| formula | symmetry | case | functional | remark | result | experiment |
|---|---|---|---|---|---|---|
| TiVGeSi3 | C2 | (100) surface, 4.2 Å film | PET-OMAD-S (machine-learned potential) | - | specific surface energy 1.70 J m-2 | - |
| NiO | Fm-3m | (110) surface, 5.7 Å film | optB86b-vdW | doubtful | calculated energy gap 0.00 eV | bulk NiO (Fm-3m): band gap 3.72 eV |
| (11-20)-oriented SrCuSb surface | P6_3/mmc | 6.7-Å-thick slab | WC | - | electron affinity χ 3.31 eV | - |
| NaC | I41/acd | (110) surface, 7.1 Å film | PBE | - | ionization energy 4.92 eV | - |
| thenardite (sodium sulfate) | - | - | r2SCAN+rVV10 | - | calculated largest Eg near the Fermi energy 5.838 eV; calculated energy of the lowest unoccupied state relative to the highest occupied state 5.838 eV | - |
| (1 1 0)-oriented body-centered cubic vanadium surface | - | 4.2-Å-thick slab | vdW-DF-C09 | - | mean density of states in a window of roughly ±0.2 eV centred on EF 1.768 states/eV per atom | - |
| Sr2GaTaO6 | I4/m | neutral O vacancy (4-fold site), 30-atom cell, from the pure elements | PBEsol | - | formation energy 5.47 eV | - |
| Cs4ZnCl6 | Im-3m | S substituting for Cl, 1 in 18 | PBEsol | - | substitution energy E_sub 3.16 eV | - |
| Pt2Pd2GeSn | Pmmm | - | r2SCAN | - | mean density of states in a window of roughly ±0.4 eV centred on EF 0.277 states/eV per atom | - |
| CrNbS4 | P-6m2 | Co-for-Cr substitution, sublattice concentration 1/4 | LDA | doubtful | net spin magnetic moment per cell 0.001 μ_B | - |
| (1 0 0)-oriented ordered In0.5Al0.5P surface | P-4m2 | 14.0-Å-thick slab | LDA | doubtful: it includes the strain energy of another functional's geometry | specific surface energy 0.92 J m-2 | - |
| Heusler LaCu2In | - | - | PBEsol | - | calculated energy gap 0.00 eV | - |